GGA-PBEsol run on Ir5Ru7 (space group P3m1), Ni_Ru center (site 3 of 7), 14.3% Ni-doped finished: electronic DOS in a window of about ±0.4 eV centered on the Fermi energy = 0.969 states/eV per atom